Simulation summary

compound	system	theory	remark	equilibrium charge state with EF = E_VBM of Al0.25Ga0.75N [e]	stable charge state at the CBM of Al0.25Ga0.75N [e]
H_i near the SiO2/Al0.25Ga0.75N interface, both polar faces of Al0.25Ga0.75N	1.5 Å on the a-SiO2 side of interface 1, Al0.25Ga0.75N(0001) metal face, +1 state bonded to 1 O, -1 state bonded to 1 Ga	HSE06	one site in one model; shallow levels aren't counted	1	-1